{"formula": "HfZrO4", "sg": "Pc", "case": "F on O's site next to Sr on Hf's site, polar orthorhombic phase, Hf and Zr in alternate (001) planes, charge -1, on the O site with 2 Hf at 2.04 to 2.13 Å and 1 Zr at 2.17 Å", "xc": "r²SCAN", "remark": "such values missed their lab check", "initial-state O 1s binding-energy shift from the perfect crystal (one atom 2.4 Å from the defect's centre) [eV]": -0.56, "initial-state O 1s binding-energy shift from the perfect crystal (one atom 2.6 Å from the defect's centre) [eV]": -0.40, "initial-state O 1s binding-energy shift from the perfect crystal (one atom 2.7 Å from the defect's centre) [eV]": -0.05, "initial-state O 1s binding-energy shift from the perfect crystal (one atom 2.8 Å from the defect's centre) [eV]": -0.52, "initial-state O 1s binding-energy shift from the perfect crystal (one atom 2.9 Å from the defect's centre) [eV]": -0.57, "initial-state O 1s binding-energy shift from the perfect crystal (one atom 3.0 Å from the defect's centre) [eV]": -0.05}